- orthorhombic GaTiO$_{3}$ (space group Pca2$_{1}$, No. 29): r2SCAN+U cell volume per atom 12.3 Å3/atom
- tetragonal ZnAl$_{2}$SnO$_{5}$ (space group I4mm, No. 107): r2SCAN+rVV10 calculated density 4.51 g/cm^3, energy relative to competing phases 377 meV/atom, E$_{coh}$ per atom 5.23 eV atom⁻¹
- Na15CaIn4O9F11 (space group Pm): r2SCAN net magnetization 0.00 Bohr magnetons per atom
- rhombohedral NbCr$_{3}$C$_{3}$(01$\bar{1}$5) surface (space group R3m, No. 160): r2SCAN γ$_{surf}$ 1.99 J/m2